With r2SCAN, we obtain for Ti3Ge (I-4) a ΔE_f of -0.49 eV per atom.
Calculations on V2BC (Cmcm) with PBEsol yield a ΔE_f of -0.71 eV per atom.
Calculations on Pd7Sb (Fm-3m) with r2SCAN yield a ΔE_f of -0.23 eV per atom.
With HSE06, we obtain for NbTe4Br (P-1) a ΔE_f of -0.47 eV per atom.
Calculations on Bi2OF4 (C2/c) with r2SCAN+rVV10 yield a ΔE_f of -2.40 eV per atom.
With r2SCAN, we obtain for NdZnAsO (P4/nmm) a ΔE_f of -2.01 eV per atom.
With r2SCAN, we obtain for La3S4 (I4/mmm) a ΔE_f of -2.38 eV per atom. In the lab, La3S4 (I-43d) shows a formation enthalpy of -401 kcal/mol, or -2.48 eV/atom (298 K).
Calculations on LuTiO3F (P2_1/c) (no spin) with r2SCAN yield a ΔE_f of -3.74 eV per atom.
With r2SCAN, we obtain for chalcopyrite copper aluminum disulfide a ΔE_f of -0.97 eV per atom.
With HSE06, we obtain for zinc-blende indium phosphide a ΔE_f of -0.34 eV per atom. Experiment gives it a formation enthalpy of -88.7 kJ/mol, or -0.46 eV/atom (298 K).
With r2SCAN, we obtain for BaGd2S4 (Pnma) a ΔE_f of -2.44 eV per atom.
Calculations on Ba3Ti3O8 (C2/m) with r2SCAN yield a ΔE_f of -3.25 eV per atom.